Simulation summary

## clean 2×1-reconstructed Si(001) surface, band of the rock of SiH3 bonded to Si (2 modes per cell) at the reacting site after the step Si2H6(g) → Si2H5* + H* (at neighbouring atoms of two dimers in one row (bare Si and bare Ge)), computational cell 2.4 nm² in area
rev-vdW-DF2 results
remark: not checked against measurements; the product may have lower forms
integrated IR absorption intensity per cell, polarised along the surface normal: 6.3 km/mol

## α-cristobalite SiO2(101) with 4.9 Si-H per nm², band of the Si-H stretch of SiH bonded to three O (8 modes per cell), 1.6 nm² cell
rev-vdW-DF2 results
remark: not checked against measurements
integrated IR absorption intensity per cell, polarised along the surface normal: 260 km/mol

## β-Si₃N₄(0001) with surface densities of 6.0 nm⁻² for NH₂ and 6.0 nm⁻² for NH, band of the antisymmetric deformation of CH3 bonded to C (2 modes per cell) at the reacting site after the step N-H* + Si(nPr)Cl3 → N-Si(nPr)Cl2* + HCl, computational cell 1.5 nm² in area
DFT (PBEsol) results
remark: not checked against measurements; the product may have lower forms; rough, from few k-points
IR intensity per cell summed over both in-plane directions: 12 km/mol